First-principles data

monoclinic HfO₂ (P2₁/c, #14), Al_Hf-S_O, charge 0, spin 1/2, on the O site with 3 Hf at a mean 2.08 Å, about C1 symmetry, nucleus: S with 1 Al at 2.25 Å, 1 O at 2.28 Å and 3 Hf at 2.56 to 3.02 Å, part of the defect and with the most spin / PBEsol on HSE06 geometries (remark: this charge is never the stable one) / ³³S nuclear quadrupole coupling constant -28.6 MHz / Voronoi spin population of the atom 0.439 electrons
sapphire (Al₂O₃), Ca_Al-Ga_Al, charge 0, spin 1/2, about C1 symmetry, nucleus: O with 3 Al at 1.87 to 2.00 Å, with the most spin / DD-PBE0 on HSE06 geometries / isotropic part of the ¹⁷O hyperfine tensor -60.5 MHz / ¹⁷O anisotropic hfi parameter (A∥ − a)/2 -95.2 MHz / ¹⁷O CQ -9.91 MHz / Voronoi spin population of the atom 0.582 electrons